{"formula": "α-cristobalite SiO2(101) surface with 4.9 single silanol groups per nm²", "case": "C atom (bonded to H, 2 C and La; one of 12 alike) of intact adsorbed La(iPrCp)3, coverage 0.61 × 10¹⁴ cm⁻²", "xc": "r²SCAN ΔSCF on r²SCAN+rVV10 geometries", "remark": "its lab check passed, but had no case like this; less sure, as electrons probably drifted into a level that the hole pulls down", "C 1s core ionization energy (relative to the vacuum level of the surface with no adsorbate, calibrated using one experimental peak) [eV]": 288.77}
{"formula": "Ru(0001), with a quarter layer of O in hcp hollows (2×2)", "case": "C atom (in C6H18HfN3; bonded to 3 H and N; one of 6 alike) of the adsorbed product of the step Hf(NMe2)4 → Hf(NMe2)3* + NMe2*, coverage 0.99 per nm²", "xc": "PBEsol ΔSCF on r²SCAN+rVV10 geometries", "remark": "its lab check passed, but had no case like this; the product may have lower forms", "binding energy E_b of the carbon 1s level with respect to the Fermi energy after calibration to one experimental line [eV]": 285.14}